First-principles data

DFT-HSE06 gives AlB₂N₃ (space group No. 193) a theoretical lowest direct band-gap energy E_dir of 4.354 eV. PET-OMat-S+D3(BJ) (machine-learned potential) predicts that the point defect Cl_Se (next to 3 Cd and 1 Ga) in GaCd₂AgS₂Se₂ (space group No. 8) (1 out of 8) has a substitution energy of -0.43 eV. DFT-r2SCAN predicts that the (010) surface of InGa4P4As (space group Cm) (3.9 Å film) has a theoretical lowest direct band-gap energy E_dir of 2.241 eV. DFT-r2SCAN gives AlCo₂Si (space group No. 123) a bulk modulus B_0 of 217 GPa. DFT-PBEsol gives the point defect As_N (next to 3 In and 1 Sc) in AlIn₃Sc₂N₆ (space group No. 157) (1 out of 18) a substitution energy of 2.07 eV. WC predicts that ZnGeSe (space group No. 156) has a density of electronic states g(E) within roughly 0.4 eV on either side of the Fermi level of 0.337 states/eV per atom. DD-RSH-CAM predicts that AgRbI₂ (space group No. 119) has a theoretical largest energy gap near the Fermi level of 4.499 eV and a theoretical ε(lowest unoccupied) − ε(highest occupied) of 4.499 eV. rVV10 gives the point defect Rh_Pt (site 4 of 4) in ordered PtS₀.₂₅Se₁.₇₅ (space group No. 156) (1 out of 12) a density of electronic states g(E) within roughly 0.4 eV on either side of the Fermi level of 0.240 states/eV per atom. r2SCAN+D3(BJ)-ATM gives the point defect V_S⁰ (6-fold site) in a sheet of Bi₂CaS₄ (28 atoms per supercell) a theoretical largest energy gap near the Fermi level of 0.867 eV and a theoretical ε(lowest unoccupied) − ε(highest occupied) of 0.221 eV. DFT-PBEsol gives Al₅NP₃As (space group No. 44) a bulk modulus B_0 of 95 GPa. PET-OMAD-S (machine-learned potential) predicts that the point defect I_Se in InNi₅Se (space group No. 123) (1 out of 4) has a substitution energy of 2.02 eV. r2SCAN+D3(BJ) predicts that the point defect Ga_In⁰ (site 1 of 4) in Ga₂In₂Se₃Te (space group No. 156) (48-site supercell, all Δμ = 0 relative to the elemental phases) has an E_f of -0.02 eV. HISS+SOC predicts that the (100) surface of MgY2Cu2 (space group P4/mbm) (7.6 Å film) (remark: doubtful: it includes the strain energy of another functional's geometry) has a surface energy per unit area of 1.26 J/m2. DFT-HSE06 predicts that SnRh₃ (space group No. 194) has a density of electronic states g(E) within roughly 0.2 eV on either side of the Fermi level of 0.567 states/eV per atom. r2SCAN+D3(BJ) predicts that the point defect Cd_Ga (site 3 of 3) in Ga₇P₆As (space group No. 146) (1 out of 14) has a substitution energy of 1.76 eV. BEEF-vdW gives Ti substituting for Sc (site 2 of 2) in Sc3ZrPd12 (space group P4/mmm) (1 in 6) a density of electronic states g(E) within roughly 0.4 eV on either side of the Fermi level of 0.481 states/eV per atom. DFT-r2SCAN predicts that CsH2I (space group Pmmn) has an effective mass of electrons of 1.17 mₑ. N12 gives the Pd₃Ti₅(110) surface (space group No. 123) (film thickness 8.2 Å) a work function Φ of 3.69 eV. DFT-HSE06 predicts that the Ti₂V₂O₇(010) surface (space group No. 2) (film thickness 15.0 Å) (remark: doubtful: the cells may be in different spin or electronic states, so their differences needn't come from the stated change) has an E_vac − E_CBM of 4.70 eV. rev-vdW-DF2 predicts that a two-dimensional (2D) nanosheet of WNbTe₄ (space group No. 8) (layer count 1) has a density of electronic states g(E) within roughly 0.2 eV on either side of the Fermi level of 0.712 states/eV per atom. HSE12s gives AgNi₁₅B₈ (space group No. 44) a density of electronic states g(E) within roughly 0.4 eV on either side of the Fermi level of 0.358 states/eV per atom. DFT-PBEsol predicts that GeSi₂ (space group No. 11) has a lattice constant a of 5.490 Å, a b of 3.897 Å and a lattice parameter c of 11.69 Å. DFT-r2SCAN predicts that a neutral C interstitial in Pd3NiSb8 (space group R-3) (24-atom cell) has a maximum change in position of a host atom of 0.473 Å. r2SCAN+rVV10 gives the point defect V_Sc⁰ (14-fold site) in Sc₃P (space group No. 62) (supercell size: 32 atoms, chemical potential limit: Sc-rich) an E_f of 2.84 eV. DFT-r2SCAN predicts that Ni₃Cs₂Te₄ (space group No. 69) has a lattice constant a of 6.658 Å, a b of 11.44 Å, a lattice parameter c of 15.15 Å, a volumetric mass density of 5.480 g cm⁻³, an average nearest-neighbor distance ⟨d_NN⟩ of 2.808 Å and a shortest interatomic distance of 2.504 Å. DFT (LDA) gives the point defect Sb_Pb in tetragonal perovskite TiPbO₃ (1 out of 8) (remark: doubtful: it includes the strain energy of another functional's geometry) a substitution energy of 0.90 eV. optB86b-vdW gives the point defect W_Sc in ZrScN₂ (space group No. 123) (10% W-doped) a density of electronic states g(E) within roughly 0.4 eV on either side of the Fermi level of 0.259 states/eV per atom. r2SCAN+rVV10 gives the VInCsCl₆(112̄0) surface (space group No. 149) (film thickness 13.0 Å) (remark: not the ground state) an E_vac − E_CBM of 3.71 eV. DFT-HSE06 gives the Pt₂FeW(100) surface (space group No. 139) (film thickness 5.7 Å) (remark: doubtful: it includes the strain energy of another functional's geometry) a surface energy per unit area of 2.51 J/m2. DFT-r2SCAN gives the Sn₂AuPdSr(100) surface (space group No. 129) (film thickness 4.7 Å) a theoretical electronic band gap of 0.00 eV. DFT-r2SCAN gives PuB₂C (space group No. 166) a density of electronic states g(E) within roughly 0.4 eV on either side of the Fermi level of 0.610 states/eV per atom, a DOS spin polarization near E_F of 64.73 % and a largest on-site spin moment of 4.336 Bohr magnetons. PET-OMat-S (machine-learned potential) gives PdPtRhTi (space group No. 2) an atomic volume of 14.8 Å³ per atom.